Calculated properties

an interstitial H atom near the interface of In0.5Ga0.5As strained in-plane to InP(001) (1.1 Å into the InP from interface 1, bonded to 1 P at charge +1, bonded to 2 In at charge -1) was studied in HSE06 (remark: one site in one model; one charge is only metastable; its depth differs with its charge; this method missed its lab check), where its vertical charge transition level above the In0.5Ga0.5As VBM (charge 0 → +1) equals 0.38 eV, its reorganization energy in the final charge state, q = 0 → +1 equals 0.72 eV and its ΔQ between the relaxed geometries of charge states +1 and 0 equals 8.7 amu^½ Å.
Within HSE06, V_As defect in the interface region of Al2O3 on In0.5Ga0.5As(110) (9.1 Å into the In0.5Ga0.5As from interface 2, the lower (110) face of In0.5Ga0.5As against Al2O3, at a site bonded to 2 Ga + 2 In) (remark: one site in one model; one charge is only metastable; this method missed its lab check) is found to have a vertical charge transition level above the In0.5Ga0.5As VBM (charge +1 → 0) of 1.22 eV, a reorganization energy in the final charge state, q = +1 → 0 of 0.41 eV, a vertical charge transition level above the In0.5Ga0.5As VBM (charge 0 → +1) of 0.38 eV, a reorganization energy in the final charge state, q = 0 → +1 of 0.42 eV and a ΔQ between the relaxed geometries of charge states +1 and 0 of 6.0 amu^½ Å.
an As vacancy near the interface of pseudomorphic In0.5Al0.5As on In0.5Ga0.5As(001) (3.7 Å into the In0.5Ga0.5As from interface 1, at a site bonded to 2 Ga + 2 In) was studied in HSE06 (remark: one site in one model; one charge is only metastable; this method missed its lab check; includes rebonding), where its vertical charge transition level above the In0.5Ga0.5As VBM (charge +2 → +1) equals 0.12 eV, its reorganization energy in the final charge state, q = +2 → +1 equals 0.70 eV and its ΔQ between the relaxed geometries of charge states +2 and +1 equals 8.1 amu^½ Å.